DFT-PBEsol run on CsRb3Cd4O2Se4 (P1, No. 1) finished: ΔHf = -1.01 eV per atom
DFT (LDA) run on rock-salt HfC (Fm-3m), F substituting for C, 12.5% F finished: electronic density of states near the Fermi level (within about 0.4 eV) = 0.228 states/eV per atom
hybrid DFT (HSE06) run on Zr3O2 (R-3c), (10-11) surface, 6.9 Å film (remark: doubtful: it includes the strain energy of another functional's geometry) finished: surface formation energy = 1.76 J/m^2
hybrid DFT (HSE06) run on MgHf2Ga9 (P4/mmm), neutral Hf vacancy, 24-atom cell finished: electronic density of states near the Fermi level (within about 0.4 eV) = 0.345 states/eV per atom
BLYP run on MoCo3Al2(101) (P4/mmm, No. 123), 5.2 Å film finished: electronic density of states near the Fermi level (within about 0.2 eV) = 0.833 states/eV per atom
rVV10 run on Mo3Re2S10 (Cm, No. 8), 2D sheet, 1 layer finished: E_vac − E_CBM = 4.50 eV
HISS+SOC run on Sr4BiTe2Br (I4/mmm) finished: theoretical direct gap Eg,dir = 1.370 eV
hybrid DFT (HSE06) run on HfRhNiZn(100) (I-4m2, No. 119), 8.1 Å film finished: electronic density of states near the Fermi level (within about 0.2 eV) = 0.442 states/eV per atom